* Co2NiGa3 (P4/mmm), -1.5% biaxial strain in the (001) plane: MACE-MPA-0 (machine-learned potential) (remark: doubtful: it relaxed to a cell whose proportions differ from the given one's by over 8%) energy relative to the unstrained cell 2.425 meV/atom, mean in-plane stress, positive in tension -1.996 GPa